α-cristobalite SiO2(101) with a single-silanol density of 4.9 nm⁻², band of the symmetric Al-C stretch of CH3 bonded to Al (one mode per cell) at the reacting site after the step O-SiMe3* + AlMe3 → O-AlMe2* + SiMe4 (earlier: SiMe3(NMe2) binds at O-H and loses NMe2 as HNMe2), 1.6 nm² cell
functional: DFT (PBEsol)
remark: not checked against measurements; the product may have lower forms; less sure, as it couples to atoms that were held
IR band intensity per simulation cell (electric field along the surface normal): 6.9 km/mol